cubic SrVO3 (Pm-3m) by r²SCAN+DMFT at 600 K (remark: with mostly assumed scattering) → κ<sub>el</sub> (DMFT, PM phase, T = 600 K) 18.0 W m⁻¹ K⁻¹
HgAg<sub>2</sub>SiTe<sub>3</sub>Se (Cm, No. 8) by r²SCAN+rVV10 → B<sub>0</sub> 38 GPa
Mn<sub>2</sub>MgSb<sub>2</sub> (P-3m1, No. 164) by Boltzmann equation in r²SCAN → wave-like tunneling fraction of the lattice thermal conductivity at 300 K from the Boltzmann transport equation with r2SCAN 8.71 %, mean relative phonon linewidth at 300 K (BTE, r2SCAN) 5.18 %
PbSb<sub>2</sub>Te<sub>4</sub> (R-3m, No. 166) by strained cells' levels (r²SCAN, without spin-orbit coupling) → hole deformation potential 6.0 eV
Ba2LaCu2NbO8 (Ima2) by r²SCAN+U → magnetic moment 0.00 μB per atom
PbBa<sub>2</sub>TeO<sub>6</sub> (C2/m, No. 12) by HSE06 → electronic contribution to the dielectric constant 4.34, frequency of the softest optical mode at the Brillouin-zone center 62 cm^-1, frequency of the highest optical mode at the Γ point (LO–TO splitting included) 689 cm^-1
MnPd3O6 (Cmmm), temperature: 300 by HSE06 → 4-phonon scattering normalised by total scattering for heat-transporting modes at 300 K (phonon Boltzmann equation, HSE06 hybrid DFT) 7.9 %, Λ at κ<sub>cum</sub>/κ<sub>L</sub> = 0.5 (HSE06 phonon BTE, 300 K) 116.3 nm
SnZnCu<sub>2</sub>Te<sub>2</sub>S<sub>2</sub> (C2, No. 5) by HSE06 → computed minimum direct band gap 0.84 eV, computed SOC-corrected band gap 0.73 eV
BaBS3 (P1) by r²SCAN+rVV10 → B<sub>0</sub> 31 GPa
ordered Mg<sub>0.75</sub>Zn<sub>0.25</sub>Se (Pmn2<sub>1</sub>, No. 31) by r²SCAN+rVV10 → mass density 3.75 g cm⁻³, ΔE vs. competing phases 25 meV per atom, E<sub>coh</sub> 3.53 eV per atom
Ir<sub>2</sub>Ca<sub>2</sub>Si<sub>2</sub>B (C2/m, No. 12) by r²SCAN → fraction of the positive contribution to thermal expansion canceled by modes with negative Grüneisen parameters at 300 K (r2SCAN) 0.00 %, mean linear thermal expansion coefficient at 300 K within the full quasi-harmonic approximation (r2SCAN) 9.5 10⁻⁶/K
ZnMg<sub>2</sub>O<sub>3</sub> (Immm, No. 71), (103) surface plane by r²SCAN → E<sub>vac</sub> − E<sub>VBM</sub> 5.03 eV
CrBaTeO<sub>6</sub> (C2, No. 5), start: r²SCAN by DFT (r²SCAN) → band gap of the r2SCAN starting point for G0W0 0.94 eV
Li2CaGeO4 (I-42m) by TASK → computed min. direct gap minus E<sub>g</sub> (TASK mGGA) 0.14 eV
RhZr<sub>4</sub>Si (P4/mcc, No. 124) by r²SCAN → magnetic moment 0.00 μB per atom
Al<sub>6</sub>Sr<sub>4</sub>O<sub>13</sub> (I-43m, No. 217) by r²SCAN+rVV10 → computed E<sub>gap</sub> 3.78 eV